| Formula | Symmetry | Case | Method | Remark | A_iso(¹³C) [MHz] | Dipolar ¹³C hyperfine coupling constant T (A∥ = a_iso + 2T) [MHz] | Voronoi atomic spin population ρ [electrons] | Spin-up minus spin-down s occupation in the atom's PAW sphere [electrons] | p-projected spin magnetization within the atom's PAW sphere [electrons] |
|---|---|---|---|---|---|---|---|---|---|
| 4H-SiC | P63mc | Ti on Si's site next to interstitial H, 4H polytype, charge 0, spin 1/2, on the quasi-cubic site of Si, about Cs symmetry, nucleus: C with 3 Si at 1.84 Å and 1 Ti at 2.09 Å, 2.09 Å from the atom with the most spin | HSE06 hybrid DFT | this charge is never the stable one | -9.54 | 2.43 | 0.023 | -0.001 | 0.004 |